Q: What does HSEsol give for NaThAgAs2 (P-3m1)?
A: The volume is 24 Å³ per atom.

Task: estimate the r2SCAN meta-GGA result for Ti4SiC3 (R-3m).
Answer: volume 12 Å³ per atom